DFT results

HISS run on interstitial H in amorphous In-Sn-Zn oxide (In:Sn:Zn = 1:1:1), Fermi level at the conduction band minimum, against ½H2 (remark: a learned potential made the glass; not checked against measurements) finished: inter-sample standard deviation of the defect formation energy at its most stable site, charge +1 = 0.20 eV, between-sample standard deviation of the formation energy at the energetically most favorable site for charge -1, with the -1 state restricted to the hydride = 0.26 eV
DFT (r2SCAN) run on a-InGaO (In:Ga = 1:2), O atom (bonded to 1 In and 2 Ga; 2.82 Å from the defect) at an O vacancy holding two H (charge +2; as one H on metal and a hydroxyl; the missing O was bonded to 2 Ga; nearest metals Ga at 1.8 Å, Ga at 2.0 Å, Ga at 2.7 Å, In at 3.3 Å and In at 3.5 Å) (remark: not checked against measurements; a learned potential made the glass; without the cell's charged background, about 0.2 eV higher per unit of positive charge; with the core hole its sign may differ) finished: initial-state O 1s core-level binding energy shift relative to the O average in the defect-free film = 0.59 eV, O 1s binding energy shift in the initial-state approximation, relative to the same atom without the defect = 0.12 eV